Computed values

1. double perovskite MgLa2GeO6, Ba atom occupying a La lattice site, site fraction 1/6: DFT-PBEsol (remark: doubtful: the moment doesn't fit the electron count, so bands are partly filled on this k-mesh) net spin magnetisation per cell 0.866 μB, maximum site-projected spin moment 0.142 μB
2. TaNb2Mo3 in Cmm2, (100) surface, 9.6 Å film: HISS calculated band gap 0.00 eV
3. Ca4LaY3Te7S in Cm, well-separated dopants: DFT-HSE06 N(E) within ~0.4 eV of EF 0.365 states/eV per atom
4. HfNbCS in P-6m2, (11-20) slab, 5.0 Å thick film: DFT-HSE06 calculated band gap 0.00 eV